PBEsol+DMFT predicts that Cu<sub>2</sub>TiS<sub>3</sub> (Cc, No. 9) has a largest lasting moment of a d shell in the paramagnet of 0.014 μB and a largest instantaneous moment of a d shell of 1.491 μB.